Computed values

- MgZn₃Se₄ (P4̄3m), tantalum in an interstitial position, ordered alloy: r2SCAN meta-GGA Bader charge of the Ta atom (defect charge +5) 1.83 e, Bader charge of the Ta atom (defect charge +4) 1.63 e, Bader charge of the Ta atom (defect charge +3) 1.45 e, Bader charge of the Ta atom (defect charge +2) 1.16 e, Bader charge of the Ta atom (defect charge +1) 1.09 e, Bader charge of the Ta atom (defect charge -1) 1.03 e